m-HfO2, Se_O, on the O site with 4 Hf neighbours at a mean 2.20 Å, net spin 1 μB at charge +5 and 0 μB at charge +4 by r²SCAN (remark: it has rearranged away from the named sites; one charge is never the lowest (negative U); an unsure charge correction; one charge would lose its carrier to a band; from an extrapolated curve; such values missed their lab check) → relaxation energy (charge +5, from the geometry of charge +4) 0.61 eV, Huang Rhys factor (charge +5, from the geometry of charge +4) 17
Ga-doped polar orthorhombic ZrO2 (Pca2₁) with Ga on 6.25% of cation sites and charge-compensating vacancies on 1.56% of O sites, (111) film at 0% biaxial strain, one quasi-random Zr30Ga2O63 cell by HSE06 on r2SCAN+rVV10 geometries (remark: not checked against measurements) → calculated band gap (counting any defect levels) 5.14 eV
the reaction SiHCl3* → SiHCl2* + Cl* on Ni/Si-terminated NiSi(111) precovered with 2.6 Si per nm², 1.16 nm² cell by r2SCAN+rVV10//rev-vdW-DF2 (remark: the same calculation in rev-vdW-DF2 missed its lab check on clean surfaces' barriers) → activation barrier from the adsorbed reactant 1.28 eV, reverse activation barrier from the separately adsorbed products 2.12 eV, energy of the transition state relative to the gas-phase reactant 0.86 eV
HCl on NH2/H-terminated Si(100)-(2×1), one of each per dimer, with the NH2 groups all on one side of the dimer row, coverage 0.85 per nm², intact by ωB97M-V//r2SCAN+rVV10 (remark: not checked against measurements; at best metastable, as a reacted form is lower in r2SCAN+rVV10) → adsorption energy (negative if bound) -0.22 eV